Task: estimate the r2SCAN result for Li4Ca3Si2N6 [C2/m] (at 300 K).
Answer: percentage ratio of third-order to harmonic forces under classical thermal sampling 16, 100 × τ_4ph⁻¹/τ_total⁻¹ for heat-carrying modes 10 and Wigner coherence term as a percentage of total κL 11

Q: What does r²SCAN+rVV10 give for Nd2Te3 (neodymium(III) telluride) [Pnma, No. 62] (at 300 kelvin)?
A: The percentage ratio of third-order to harmonic forces under classical thermal sampling is 18, the 100 × τ_4ph⁻¹/τ_total⁻¹ for heat-carrying modes is 8 and the Wigner coherence term as a percentage of total κL is 10.

Task: estimate the r2SCAN result for SrLaCuS3 [Pnma, No. 62] (at 600 kelvin).
Answer: percentage ratio of third-order to harmonic forces under classical thermal sampling 28, 100 × τ_4ph⁻¹/τ_total⁻¹ for heat-carrying modes 11 and Wigner coherence term as a percentage of total κL 23

Task: estimate the r2SCAN result for Al2TiO5 [Cmc21] (at 300 K).
Answer: percentage ratio of third-order to harmonic forces under classical thermal sampling 12, 100 × τ_4ph⁻¹/τ_total⁻¹ for heat-carrying modes 15 and Wigner coherence term as a percentage of total κL 14

Task: estimate the r2SCAN result for MnGa2Se2S2 [P1, No. 1] (at 600 kelvin).
Answer: percentage ratio of third-order to harmonic forces under classical thermal sampling 27, 100 × τ_4ph⁻¹/τ_total⁻¹ for heat-carrying modes 15 and Wigner coherence term as a percentage of total κL 3

Q: What does r2SCAN give for hexagonal Mn5Si3 (at 600 kelvin)?
A: The percentage ratio of third-order to harmonic forces under classical thermal sampling is 20, the 100 × τ_4ph⁻¹/τ_total⁻¹ for heat-carrying modes is 13 and the Wigner coherence term as a percentage of total κL is 10.

Task: estimate the r²SCAN+U+rVV10 result for MnMo2O8 [P-1, No. 2] (at 600 kelvin).
Answer: percentage ratio of third-order to harmonic forces under classical thermal sampling 20, 100 × τ_4ph⁻¹/τ_total⁻¹ for heat-carrying modes 15 and Wigner coherence term as a percentage of total κL 9

Q: What does r2SCAN give for lithiowodginite (LiTa3O8) (at 300 kelvin)?
A: The percentage ratio of third-order to harmonic forces under classical thermal sampling is 14, the 100 × τ_4ph⁻¹/τ_total⁻¹ for heat-carrying modes is 9 and the Wigner coherence term as a percentage of total κL is 15.